Q: What does r2SCAN+rVV10 with HSE06 band edges give for R-3m SrSn2As2(0001) on I41/a CaZnF4(112) (remark: this method failed a lab check: a barrier's change between two metals on one substrate)?
A: The electron Schottky barrier is 1.78 eV and the hole Schottky barrier is 6.04 eV.